Calculations on Y5RuAu2 (Pbam, #55) with DFT (r2SCAN) yield a formation energy from the elements of -0.6 eV/atom.
With DFT (r2SCAN), we obtain for Ca4RhGa3 (Pmm2, #25) a volume per atom of 25 Å^3/atom.
Calculations on Y3Mg2Pt3 (P63/mcm) with DFT (r2SCAN) yield a ρ × λ (worst axis) of 25.1 ×10⁻¹⁶ Ω m².
With DFT (r2SCAN), we obtain for V5Mo6Mn (Immm) an average Bader volume of V of 10.6 Å^3, an average Bader volume of Mo of 17.3 Å^3 and an average Bader volume of Mn of 12.7 Å^3.
Calculations on ThRu3C (Pm-3m) with DFT (r2SCAN) yield a wavelength of the reflectance dip of 490 nm and a reflectance at the dip of 42 %.
With DFT (r2SCAN), we obtain for Sc4RuAl (F-43m) a 3d-projected local density of states at the Fermi level per eV per scandium atom of 0.95, a 4d-projected local density of states at the Fermi level per eV per ruthenium atom of 0.35 and a 3p-projected local density of states at the Fermi level per eV per aluminum atom of 0.41.
With DFT (r2SCAN), we obtain for Cr2PtN (Pmmn, #59) a nearest-neighbour Cr–N distance of 2.00 Å and a nearest-neighbour Cr–Pt distance of 2.61 Å.
With DFT (r2SCAN), we obtain for ordered Hf0.5Zr0.5Pt3 (P63/mmc, #194) a Pt–Pt nearest-neighbor distance of 2.79 Å, a nearest-neighbour Hf–Pt distance of 2.84 Å and a nearest-neighbour Zr–Pt distance of 2.84 Å.
With DFT (r2SCAN), we obtain for HfCoPdZn (F-43m) an incompressibility of 157 GPa.
Calculations on Ca6GaSn2 (P-62m, #189) with DFT (r2SCAN) yield a mean net atomic charge of Ca from Bader analysis of 1.30 e, a mean net atomic charge of Ga from Bader analysis of -2.79 e and a mean net atomic charge of Sn from Bader analysis of -2.50 e.
With DFT (r2SCAN), we obtain for iridium oxide (P42/mnm, #136) a main component V_zz of the EFG tensor at O of -9.27 ×10²¹ V/m², an asymmetry parameter of the electric field gradient at O of 0.17, a magnitude of the O quadrupole coupling constant of 5.74 MHz and a highest ν_NQR(O) of 1.71 MHz.
Calculations on Ce2PuBr8 (C2/m) with r²SCAN+rVV10 yield a volume per atom of 32 Å^3/atom.